{"formula": "β-Ti3Au", "sg": "Pm-3n", "case": "W substituting for Au, 6.25% W", "xc": "r2SCAN meta-GGA", "lattice parameter a [Å]": 5.086, "average distance from the impurity site to the 12 nearest atoms [Å]": 2.814, "relative change in mean atomic volume [%]": 0.096}
{"formula": "Ga4NP2As", "sg": "Cm", "case": "(010) surface, 3.7 Å film", "xc": "HSE12", "ionisation energy [eV]": 6.4}
{"formula": "Sr2Pt3Zn6", "case": "(10-10) film, about 13 Å thick (on the ordered crystal's own axes), with Pd for the outermost Pt", "xc": "r2SCAN meta-GGA", "work function [eV]": 3.1}
{"formula": "trigonal Mg1 Pt2 Si2 Sr1(11-20) slab", "sg": "P-3m1", "case": "8.5 Å thick layer", "xc": "r2SCAN+D3(BJ)-ATM+SOC", "work function [eV]": 3.8}